Ti3Ta2Si3 in Ama2, As substituting for Si (site 3 of 3), 1 in 12
functional: GGA-PBEsol
DOS within ~0.4 eV of E_F: 0.773 states/eV per atom

TiSnS4 in P2/m, No. 10, Bi incorporated on the Ti sublattice (Bi_Ti), substituted fraction x = 1/4
functional: PBE+D3(BJ)
DOS within ~0.4 eV of E_F: 0.240 states/eV per atom

Ni2RhTe4 in C2/m
functional: LAK
DOS within ~0.4 eV of E_F: 0.538 states/eV per atom

TaGeSi in Cm, No. 8
functional: LAK
DOS within ~0.4 eV of E_F: 0.255 states/eV per atom

TaMoSSe3 in P3m1, No. 156, neutral H in an interstitial position (H_i), periodic cell with 24 atoms
functional: DFT-LDA
DOS within ~0.4 eV of E_F: 0.271 states/eV per atom

SrCo2As2 in I4/mmm
functional: GGA-PBEsol
DOS within ~0.4 eV of E_F: 0.741 states/eV per atom
spin polarisation of the electronic states near the Fermi level: 15.49 %
maximum local spin moment: 0.466 Bohr magnetons

CdSiAs2 in R3m, No. 160
functional: GGA-PBEsol
DOS within ~0.4 eV of E_F: 0.301 states/eV per atom

Au2CuSn3 in P-3m1, No. 164
functional: r²SCAN
DOS within ~0.4 eV of E_F: 0.324 states/eV per atom

Al2Cu in P-3m1, No. 164, Mn incorporated on the Cu sublattice (Mn_Cu), substituted fraction x = 1/9
functional: r²SCAN
DOS within ~0.4 eV of E_F: 0.298 states/eV per atom
spin polarisation of the electronic states near the Fermi level: -19.96 %
cell spin magnetic moment: 3.184 Bohr magnetons
maximum local spin moment: 3.382 Bohr magnetons

NbMo3S8 in P-6m2, neutral S interstitial, 36-atom cell
functional: optB88-vdW
DOS within ~0.4 eV of E_F: 0.192 states/eV per atom

TaFe2 in Fd-3m, No. 227, neutral missing Fe atom (v_Fe), periodic cell with 24 atoms
functional: GGA-PBEsol
DOS within ~0.4 eV of E_F: 1.216 states/eV per atom
spin polarisation of the electronic states near the Fermi level: -6.09 %
maximum local spin moment: 1.363 Bohr magnetons

SrCo2P2 in I4/mmm, No. 139, Sb incorporated on the P sublattice (Sb_P), dopant: Sb, 25%
functional: GGA-PBEsol
DOS within ~0.4 eV of E_F: 0.722 states/eV per atom
spin polarisation of the electronic states near the Fermi level: 14.20 %
cell spin magnetic moment: 1.671 Bohr magnetons
maximum local spin moment: 0.400 Bohr magnetons